Calculated properties

At the LDA on r2SCAN+rVV10 geometries level, a freestanding (101)-oriented tetragonal HfO2 (P42/nmc) thin film with a thickness of 5 cation layers (indexed on a 3.6 × 3.6 × 5.2 Å cell, with 1 HCl taken up on each face per 45 Å² cell) (remark: not checked against measurements; the bare film is only metastable) shows an adsorption energy per HCl relative to the bare film (negative if favorable) of -2.275 eV.